* tetragonal IrNi3Si8 (P4/mmm): r²SCAN ΔE_f -0.41 eV atom⁻¹
* rhombohedral ScInO3 (R32), +3% biaxial strain in the (0001) plane, other dimensions held: optB86b-vdW effective mass of electrons 0.34 m_e
* CdF2, two-dimensional crystal: GGA-PBEsol avg. NN distance r_NN 2.253 Å, thickness between the outermost atoms 1.990 Å, a-axis lattice constant 3.501 Å, average F-site bond length (3 nearest neighbors) 2.253 Å
* alpha-Ga2O3: GGA-PBE calculated lowest direct band-gap energy E_dir 2.640 eV [experimental value: smallest direct gap 5.3 eV (α (corundum))]
* GeSiCSn (Pmm2): SevenNet-0 (machine-learned potential) (remark: doubtful: it relaxed to a cell whose proportions differ from the given one's by over 8%) average volume per atom 17.9 Å³ per atom
* orthorhombic Ca3La3Sn2 (Pmmm), -3% biaxial strain in the (001) plane: GGA-PBEsol density of states within about 0.2 eV of the Fermi energy 0.996 states/eV per atom, ΔE vs. the undeformed cell 16.51 meV atom⁻¹, average in-plane normal stress (+ tensile, − compressive) -2.881 GPa
* Ta3VS10 (P4mm), on the lattice of Ta3NbS10: GGA-PBEsol calculated band gap 0.00 eV
* AlB2-type YB2 (P6/mmm), -3% uniaxial strain along [11-20], other dimensions held: GGA-PBEsol avg. NN distance r_NN 2.114 Å, smallest first-neighbour distance of yttrium 2.660 Å, largest Y–ligand distance in the first coordination shell 2.683 Å
* monoclinic TaVO5 (P21/m): r²SCAN smallest first-neighbour distance of tantalum 1.857 Å, largest Ta–ligand distance in the first coordination shell 2.236 Å
* rhombohedral MoCo (R-3m): r²SCAN (remark: not the ground state) density of states within about 0.2 eV of the Fermi energy 0.840 states/eV per atom, ⟨v_F⟩ 4.962 10⁵ m/s, degree of spin polarisation around E_F -6.11 %, largest atomic spin magnetic moment 1.655 μ_B
* Sc3In2N5 (C2/m), +0.5% uniaxial strain along [001]: MACE-MPA-0 (machine-learned potential) ΔE vs. the undeformed cell 0.267 meV atom⁻¹, uniaxial tensile stress (negative in compression) 1.413 GPa
* monoclinic HfSiC2 (Cm): SevenNet-0 (machine-learned potential) G_Hill 56.35 GPa, VRH-averaged elastic modulus E 153.4 GPa, Poisson's ratio (Voigt–Reuss–Hill average) 0.361, longitudinal sound speed in the polycrystalline material 5.925 km/s, shear sound speed (polycrystalline) 2.760 km/s, θ_D^el 394.1 K